lead tin telluride (Pb5SnTe6) (C2/m, No. 12) / PBEsol / aggregate shear-wave velocity V_S: 1.861 km s⁻¹ / Debye temperature from elastic wave velocities: 191.5 K
ZrAlNb2C3 (Cm) / r2SCAN / aggregate shear-wave velocity V_S: 4.118 km s⁻¹ / Debye temperature from elastic wave velocities: 582.3 K
aluminum indium gallium nitride (AlIn2GaN4) (I-4, No. 82) / r2SCAN / aggregate shear-wave velocity V_S: 3.708 km s⁻¹ / Debye temperature from elastic wave velocities: 523.1 K
intermetallic Sc4CuAg5 (Cmmm, No. 65) / MACE-MPA-0 (machine-learned potential) / aggregate shear-wave velocity V_S: 2.282 km s⁻¹ / Debye temperature from elastic wave velocities: 284.2 K
intermetallic FePd4CoPt3 (Cm, No. 8) / MACE-MPA-0 (machine-learned potential) / aggregate shear-wave velocity V_S: 2.256 km s⁻¹ / Debye temperature from elastic wave velocities: 307.3 K
intermetallic MnAg4Pt4 (Cm, No. 8) / PET-OMat-S (machine-learned potential) / aggregate shear-wave velocity V_S: 1.774 km s⁻¹ / Debye temperature from elastic wave velocities: 234.5 K
intermetallic Co2Ag3Cu (P3m1, No. 156) / r2SCAN / aggregate shear-wave velocity V_S: 2.117 km s⁻¹ / Debye temperature from elastic wave velocities: 291.1 K
intermetallic SrLa2Cu4Ag2 (Amm2, No. 38) / PET-OMAD-S (machine-learned potential) (remark: doubtful: it relaxed to a cell whose proportions differ from the given one's by over 8%) / aggregate shear-wave velocity V_S: 1.564 km s⁻¹ / Debye temperature from elastic wave velocities: 189.0 K
Ti3MoAlCo (Amm2) / EAM (force field) / aggregate shear-wave velocity V_S: 2.447 km s⁻¹ / Debye temperature from elastic wave velocities: 324.3 K
intermetallic Ta4Nb3W3 (Amm2, No. 38) / PET-MAD-S 1.6 (machine-learned potential) / aggregate shear-wave velocity V_S: 1.883 km s⁻¹ / Debye temperature from elastic wave velocities: 243.0 K
Ba2SbAs3P2 (P1, No. 1) / PET-OMAD-S (machine-learned potential) / aggregate shear-wave velocity V_S: 2.027 km s⁻¹ / Debye temperature from elastic wave velocities: 222.9 K
palladium aluminum gallium sulfide (Pd4AlGaS6) (P1, No. 1) / PET-MAD-S 1.6 (machine-learned potential) / aggregate shear-wave velocity V_S: 2.384 km s⁻¹ / Debye temperature from elastic wave velocities: 297.9 K